wurtzite MgTe / DD-r²SCANH with spin-orbit coupling / computed bandgap energy: 3.84 eV [expt.: band gap 3.49 eV (β, wurtzite, direct)]